Calculated properties

Compound	Symmetry	Functional	Average volume per atom [Å³/atom]
ZrNbSn intermetallic	I4/mmm	r²SCAN	21.2
thorium platinum boride (ThPt₆B₂)	P6/mmm	r²SCAN	16.8
C4 Cl1 La3	Immm	r2SCAN+rVV10	18.9
ThHfSi	I4/mmm	r²SCAN	23.6